DFT results

| crystal | case | theory | remark | log10 of the equilibrium fractional coverage of the molecular (non-dissociated) precursor state at 250 °C, ignoring its reactions |
|---|---|---|---|---|
| OH-terminated monoclinic HfO2(-111) (2.3 terminal and 2.3 bridging OH nm⁻²) | bis(cyclopentadienyl)ruthenium adsorbed, 1.31 nm² cell, gas at 10 Pa | transition-state theory on ωB97M-V//r²SCAN+rVV10 | not checked against measurements; the reference surface relaxed to a lower form | -4.5 |
| bare TiN(100) | tricarbonyl(trimethylenemethane)ruthenium adsorbed on a full inhibitor layer of phenylphosphonic acid (bound by PhPO3H2 → PC6H6O3* + ½ H2; 4.5 per nm²), less one molecule per cell,, 1.78 nm² cell, gas at 10 Pa | transition-state theory on r²SCAN+rVV10 | not checked against measurements; with estimated vibrations | -8.7 |
| non-crystalline SiO2 with 4.1 surface OH groups per square nanometer | bis(ethylcyclopentadienyl)ruthenium adsorbed on a full inhibitor layer of (dimethylamino)dimethyl(octyl)silane (bound by SiMe2(nOct)(NMe2) + H* → SiC10H23* + C2H7N; 2.8 per nm²), less one molecule per cell,, 1.45 nm² cell, gas at 10 Pa | transition-state theory on r²SCAN+rVV10 | not checked against measurements; a better pose may have been missed; one patch of a glass that a learned potential made; the reference layer relaxed to a lower form; the slab has a lower form; with estimated vibrations | -7.1 |
| clean Cu(111) surface | tricarbonyl(trimethylenemethane)ruthenium adsorbed on a full inhibitor layer of 1,2,4-triazole (bound by triazole → C2H2N3* + ½ H2; 5.4 per nm²), less one molecule per cell,, 1.48 nm² cell, gas at 10 Pa | transition-state theory on r²SCAN+rVV10 | not checked against measurements; the inhibitors move aside, over an unknown barrier; with estimated vibrations | -8.6 |
| clean W(110) surface | Mo(C6H6)2 adsorbed on a full inhibitor layer of butanethiol (bound by BuSH → C4H9S* + ½ H2; 6.1 per nm²), less one molecule per cell,, 1.48 nm² cell, gas at 10 Pa | transition-state theory on r²SCAN+rVV10 | not checked against measurements; a structure isn't fully relaxed; the reference layer relaxed to a lower form; with estimated vibrations | -8.3 |
| clean Ru(0001) surface | tricarbonyl(trimethylenemethane)ruthenium adsorbed on a full inhibitor layer of butyltrihydroxysilane (bound by Si(nBu)(OH)3 → SiC4H11O3* + ½ H2; 5.1 per nm²), less one molecule per cell,, 1.57 nm² cell, gas at 10 Pa | transition-state theory on r²SCAN+rVV10 | not checked against measurements; the reference layer relaxed to a lower form; with estimated vibrations | -9.1 |